DFT results

ωB97X-D3(BJ) gives gaseous Sc(iPr)Cl2⁻ (doublet, rearranged, anion of: dichloro(isopropyl)scandium) a closest Sc-C distance of 2.260 Å and a closest Sc-Cl distance of 2.413 Å.